DFT results

[HSEsol] BeF3Rb in P2_12_12_1, no. 19: calculated band gap Eg = 8.85 eV
[SOGGA] Pb4Se3SnTe2 in Cm, no. 8 (remark: doubtful: the gap is so narrow that the bands may be crossed or inverted): calculated band gap Eg = 0.06 eV
[HSE06] PtNi2Ag3O6 in C2/m, (010) surface, 9.0 Å film (remark: doubtful): calculated band gap Eg = 0.41 eV
[HSE06] ordered Cs1.5Rb0.5LiSb in Pm, no. 6: calculated band gap Eg = 1.42 eV